Calculated properties

1. orthorhombic VCrGe2O8 in Imm2: TM density of states within about 0.4 eV of the Fermi level 0.243 states/eV per atom, spin polarisation near the Fermi level 99.87 %, largest spin moment on one atom 2.342 μB
2. fluorite-type PtIn2, ruthenium substitutional on platinum (Ru_Pt), 1/8 substitution: TPSS density of states within about 0.4 eV of the Fermi level 0.423 states/eV per atom
3. tetragonal ZrAuGe2 in P4/nmm, silicon substitutional on germanium (Si_Ge) (next to 4 Ge and 4 Zr), 1/16 substitution: r2SCAN+D3(BJ) density of states within about 0.4 eV of the Fermi level 0.409 states/eV per atom
4. MnAu3Al2 in C2/m, Mo substituting for Mn, 1 in 6: DFT-r2SCAN (remark: not the ground state; doubtful) density of states within about 0.4 eV of the Fermi level 0.305 states/eV per atom, spin polarisation near the Fermi level -3.60 %, net spin moment of the cell 18.6 μB, largest spin moment on one atom 4.054 μB
5. tetragonal Ba2CaAu in P4/mmm, neutral vacant gold site (Va_Au), simulation box of 32 atoms: DFT-r2SCAN density of states within about 0.4 eV of the Fermi level 1.034 states/eV per atom
6. TiCu2Ge in P4/mmm: DFT-PBEsol density of states within about 0.4 eV of the Fermi level 0.583 states/eV per atom
7. cubic ZrPd3 in Pm-3m, neutral vacant zirconium site (Va_Zr), simulation box of 32 atoms: DFT-r2SCAN (remark: doubtful: the average over energy may be far from the value at the Fermi level itself, and can even change the other way) density of states within about 0.4 eV of the Fermi level 0.202 states/eV per atom
8. B1 zirconium carbide, antimony substitutional on zirconium (Sb_Zr), 1/16 substitution: OFR2 density of states within about 0.4 eV of the Fermi level 0.195 states/eV per atom